{"compound": "VPt", "space_group": "Pm-3m, no. 221", "method": "RPA@PBEsol", "remark": "doubtful: it includes the strain energy of another functional's geometry", "energy relative to the Pmma structure [meV/atom]": 341.4}
{"compound": "MoRh", "space_group": "R-3m, no. 166", "method": "RPA@r2SCAN", "energy relative to the Pmma structure [meV/atom]": 186.6}